DFT results

HSE06@PBE gives a free-standing 2D crystal of SnSSe [C2/m, #12] (1-layer) an IP of 6.6 eV.
DFT-PBEsol gives an In5P2As3(11-20) slab [R3m, #160] (film thickness 8.5 Å) an IP of 5.0 eV.
DFT-PBEsol gives a free-standing 2D crystal of Sc6Se3Te4S2 (remark: doubtful) an IP of 5.7 eV.
HSE03 predicts that an AlH3(010) slab [Pnnm, #58] (film thickness 7.3 Å) (remark: doubtful: the cells may differ in a second way, such as a distortion that only some of them made, so their differences needn't come from the stated change) has an IP of 7.7 eV.
DFT (LDA) predicts that a (110) surface slab of InSb (approximately 14 Å thick) has an IP of 4.7 eV.
DFT-r2SCAN gives a free-standing 2D crystal of BiSbS3 [Cm, #8] (1-layer) (remark: doubtful) an IP of 6.5 eV.
DFT-HSE06 predicts that a free-standing 2D crystal of TiHfS4 has an IP of 6.7 eV.
Experimentally, the (110) surface of InP (F-43m) has an ionisation energy of 5.69 eV ((110) face, photothreshold). HSEsol gives an InP(110) slab (film thickness 10.5 Å) an IP of 5.6 eV.
RPBE gives the (010) surface of monoclinic HfO2 [P21/c] (7.8 Å film) an IP of 3.6 eV.
HSE06@PBE predicts that a free-standing 2D crystal of CdGeI4 [Pm, #6] (2 ML) has an IP of 6.3 eV.
DFT-PBEsol gives a rock salt YN(110) slab (film thickness 10.3 Å) an IP of 2.9 eV.
PBE+D3(BJ) gives a free-standing 2D crystal of Sb2SSeTe [R3m, #160] (1-layer) (remark: doubtful) an IP of 5.4 eV.